At the r2SCAN+rVV10 level, ScTeSe4 (C2/m) shows a layer spacing in the crystal of 6.00 Å and a shortest contact between layers of 3.37 Å.
According to HSE06, N on O's site in β-Sr2SiO4 (P21/c) (site 4e at 0.29 0.0 0.57) has a transition level above valence band (0/-1) of 2.97 eV and a transition level below conduction band (0/-1) of 3.37 eV.
At the r2SCAN+rVV10 level, a (001)-oriented surface of orthorhombic Ba2GeS4 (Pnma, orthorhombic) (Ba termination above 2 S) shows an outer atoms move out from slab middle (Ba) of -0.20 Å.
According to DD-RSH-CAM, an O-on-P substitution in black ZnP2 (4e site (0.08, 0.74, 0.89)) has an emission width at 300 K (hole capture at charge -1) of 0.35 eV.
According to r2SCAN with HSE06 band edges, interstitial H in orthorhombic Bi2W2O9 (Pbcn, orthorhombic) (in the growth environment that most promotes this defect) has a formation energy with Fermi level in mid gap of -0.12 eV.
According to r2SCAN with HSE06 band edges, a N-on-O substitution in orthorhombic Y3AlO6 (Cmc21, orthorhombic) (4a position with (x, y, z) = (0, 0.45, 0.71)) has a transition level above valence band (0/-1) of 2.15 eV and a transition level below conduction band (0/-1) of 3.93 eV.
At the r²SCAN level, a neutral Ga-site vacancy in hexagonal GaP (in the gallium-rich limit) shows a unrelaxed formation energy of 4.77 eV and a change of net moment of 1.1 μB.
At the r2SCAN+rVV10 with HSE06 band edges level, V on Sn's site in BaSnS3 (Pnma) shows a unpaired electrons (charge +1) of 0.00, a unpaired electrons (charge 0) of 1 and a unpaired electrons (charge -1) of 2.